DFT results

formula, case, method, remark, "core-level N 1s binding energy (from the vacuum level of the adsorbate-free surface, calibrated to one measured line) [eV]", core-level N 1s binding-energy shift (relative to the substrate's own line) [eV]
"Si3N4 (amorphous, 4.3 NH2 + 4.3 NH per nm²)", "N atom (bonded to H and 2 C, and to Si of the surface; donating an H bond to N) of intact adsorbed HNMe2, coverage 0.86 per nm²", PBEsol ΔSCF on r2SCAN+rVV10 geometries, "its lab check passed, but had no case like this; one small patch, and a learned potential made the glass; the surface is metastable, as it has a lower form", 404.14, 2.97